Computed values

Calculations on Cu on a lattice site (CuC) in cubic diamond (C) (charge +1, spin 1, about C3v symmetry, nucleus: C with 3 C at 1.49 to 1.52 Å and 1 Cu at 1.79 Å, 1.79 Å from the atom with the most spin, mean of 3 alike) with HSE06 yield an A(¹³C) principal value (smallest in magnitude) of 5.99 MHz, an A(¹³C) principal value (second largest in magnitude) of 7.32 MHz, a ¹³C hyperfine principal value A_zz (largest in magnitude) of 74.3 MHz and a core contribution to A_iso(¹³C) of -27.0 MHz.
With HSE06, we obtain for Ga on Si's site in 4H-SiC (P63mc) (4H polytype, charge 0, spin 1/2, on the hexagonal site of Si, about C1 symmetry, nucleus: C with 3 Si at 1.85 to 1.87 Å and 1 Ga at 2.01 Å, 3.26 Å from the atom with the most spin) an A(¹³C) principal value (smallest in magnitude) of -2.96 MHz, an A(¹³C) principal value (second largest in magnitude) of -3.14 MHz, a ¹³C hyperfine principal value A_zz (largest in magnitude) of 37.3 MHz and a core contribution to A_iso(¹³C) of -15.6 MHz.